## tetragonal Y2Ni3TiGe4 in No. 115, Ni-site Pd (Pd_Ni) (8-fold site), substituted fraction x = 1/12
r²SCAN results
DOS near EF (about ±0.4 eV): 0.458 states/eV per atom

## trigonal ZrMoSe3Te in No. 156, Se-site Cl (Cl_Se) (site 2 of 3), substituted fraction x = 1/12
HSE06 results
DOS near EF (about ±0.4 eV): 0.326 states/eV per atom

## (010) monoclinic Na3ErCl6 surface in No. 14, 7.3 Å thick layer
HSE06 results
electron affinity (EA): 2.83 eV

## rhombohedral Cr2TaNbC4 in No. 166
r²SCAN results
DOS near EF (about ±0.4 eV): 0.358 states/eV per atom
near-EF spin polarization: 27.66 %
maximum atom-resolved spin moment: 2.298 μ_B

## orthorhombic Al4TeS5 in No. 44
PBE0 results
remark: doubtful: it includes the strain energy of another functional's geometry
Al2S3–Al2Te3 mixing energy (I41md endmembers as reference): -12.32 meV atom⁻¹

## (010) triclinic Mg2Pt3Pd8 surface in No. 2, 11.8 Å thick layer
r²SCAN results
E_vac − EF: 4.49 eV

## trigonal Nb2W3Mo4 in No. 164
PET-OMat-S (machine-learned potential) results
B0: 251 GPa

## trigonal HfTi3As2P2 in No. 156, P-site C (C_P) (next to 6 Ti), substituted fraction x = 1/8
vdW-DF-cx results
remark: doubtful: it includes the strain energy of another functional's geometry
ΔE_sub: 1.26 eV

## trigonal CoCl3 in No. 162, sheet, number of layers: 1
r²SCAN+rVV10 results
electron affinity (EA): 5.35 eV

## NiAu2In, (100) film, film thickness ca. 8 Å, Miller indices {110} in the underlying tetragonal lattice, Sn substitution at the outermost In positions
vdW-DF-C09 results
remark: doubtful
DOS near EF (about ±0.2 eV): 0.481 states/eV per atom

## hexagonal Ir5Co in No. 189
MACE-MPA-0 (machine-learned potential) results
remark: not the ground state
softest optical mode frequency at q = 0 (negative if unstable): 107.2 cm-1

## Rh2CuAl in P4/mmm, Hg substituting for Al, 1 in 8
AM05 results
DOS near EF (about ±0.4 eV): 0.882 states/eV per atom

## orthorhombic RhAsS in No. 31
HISS results
theoretical VBM–CBM gap: 1.30 eV
experiment: RhAsS (phase not stated): band gap 1.2 eV

## cubic LaYAl2 in No. 225, neutral antisite Y on the La sublattice (Y_La), 32-site supercell
HSE06 results
DOS near EF (about ±0.4 eV): 0.328 states/eV per atom

## tetragonal Zr4PtSi in No. 124
HSE06 results
theoretical VBM–CBM gap: 0.00 eV

## monoclinic HfTa4VC4 in No. 10, C-site B (B_C) (next to 2 Hf, 3 Ta and 1 V), substituted fraction x = 1/16
HSE06 results
ΔE_sub: 0.57 eV

## CsB3H8 in Cmcm, neutral B vacancy (5-fold site), 72-atom cell
GGA-PBEsol results
remark: doubtful: the result may have an error that comes from the set-up or the analysis
mean radial displacement of the defect's first coordination shell (positive outward): -0.524 angstrom

## hexagonal Mg2RhSn in No. 194, Rh-site Ni (Ni_Rh), substituted fraction x = 1/8
r²SCAN+rVV10 results
DOS near EF (about ±0.4 eV): 0.324 states/eV per atom

## monoclinic Cu2CrGaO4 in No. 12, Cu-site Pb (Pb_Cu), substituted fraction x = 1/8
EV93 results
remark: doubtful
total spin moment per cell: 0.000 μ_B
maximum atom-resolved spin moment: 2.775 μ_B

## orthorhombic SrAl2S4 in No. 66, neutral missing Al atom (v_Al), 28-site supercell
optPBE-vdW results
remark: doubtful
total spin moment per cell: 0.323 μ_B
maximum atom-resolved spin moment: 0.059 μ_B

## (010) orthorhombic TiMo3 surface in No. 65, 4.5 Å thick layer
r²SCAN results
surface energy γ: 2.73 J/m2

## orthorhombic W2TiMoS8 in No. 25
rev-vdW-DF2 results
DOS near EF (about ±0.4 eV): 0.301 states/eV per atom

## orthorhombic CdTiO3 in No. 26, neutral missing Ti atom (v_Ti), 40-site supercell
HSE06 results
remark: doubtful
theoretical width of the largest electronic gap close to EF: 1.491 eV
experiment: undoped CdTiO3 (phase not stated): band gap 2.8 eV

## (010) orthorhombic TiNb2Mo3 surface in No. 38, 4.6 Å thick layer
HISS+SOC results
remark: doubtful: it includes the strain energy of another functional's geometry
surface energy γ: 2.80 J/m2

## (11-20) rhombohedral NaPrS2 surface in No. 166, 4.1 Å thick layer
GGA-PBEsol results
mean nearest-neighbor separation: 2.640 angstrom
film thickness (nucleus to nucleus): 2.004 angstrom
shortest interatomic distance d_min: 2.614 angstrom

## (11-20) rhombohedral CrAlF6 surface in No. 148, 7.4 Å thick layer
r²SCAN results
maximum atom-resolved spin moment: 2.541 μ_B

## wurtzstannite Cu2HgGeS4, Ge-site Si (Si_Ge), substituted fraction x = 1/4
TM results
remark: doubtful: it includes the strain energy of another functional's geometry
ΔE_sub: -0.87 eV

## In3GaAs2Sb2 in C2/m, (100) surface, 20.1 Å film
r²SCAN results
theoretical VBM–CBM gap: 0.00 eV

## tetragonal Ti6In2N in No. 123
r²SCAN results
DOS near EF (about ±0.4 eV): 1.079 states/eV per atom

## Ta2NbN3 in P63/mmc, neutral Nb vacancy, 48-atom cell
r²SCAN results
DOS near EF (about ±0.4 eV): 0.289 states/eV per atom

## (10-11) rhombohedral GeSb2Te4 surface in No. 166, 3.7 Å thick layer
LDA results
remark: doubtful: it includes the strain energy of another functional's geometry
surface energy γ: 0.51 J/m2

## cubic YRhPdIn in No. 216, neutral missing Pd atom (v_Pd), 32-site supercell
GGA-PBEsol results
DOS near EF (about ±0.4 eV): 0.599 states/eV per atom